DFT results

r2SCAN gives MnAg3Au12 in P4/mmm a Mn 3d electron count per atom (filled states) of 5.4, a mean energy of the filled manganese 3d states measured from the Fermi level of -3.73 eV, an Ag 4d electron count per atom (filled states) of 9.9, a mean energy of the filled silver 4d states measured from the Fermi level of -4.57 eV, an Au 5d electron count per atom (filled states) of 9.8 and a mean energy of the filled gold 5d states measured from the Fermi level of -4.44 eV.
r2SCAN+rVV10 predicts that Ba5Bi2Sb in Pbam has a Ba 5p electron count per atom (filled states) of 6.0, a mean energy of the filled barium 5p states measured from the Fermi level of -14.54 eV, a Bi 6s electron count per atom (filled states) of 1.9, a mean energy of the filled bismuth 6s states measured from the Fermi level of -10.35 eV, a Bi 6p electron count per atom (filled states) of 4.9 and a mean energy of the filled bismuth 6p states measured from the Fermi level of -1.85 eV.
r2SCAN predicts that Y3MgNi8 in R3m has an Y 4d electron count per atom (filled states) of 2.5, a mean energy of the filled yttrium 4d states measured from the Fermi level of -2.55 eV, a Ni 3d electron count per atom (filled states) of 8.9 and a mean energy of the filled nickel 3d states measured from the Fermi level of -1.83 eV.
r2SCAN gives ZnGaAl2 in P4/mmm a Zn 3d electron count per atom (filled states) of 9.9, a mean energy of the filled zinc 3d states measured from the Fermi level of -8.07 eV, a Ga 4s electron count per atom (filled states) of 1.2, a mean energy of the filled gallium 4s states measured from the Fermi level of -5.62 eV, a Ga 4p electron count per atom (filled states) of 2.0 and a mean energy of the filled gallium 4p states measured from the Fermi level of -4.68 eV.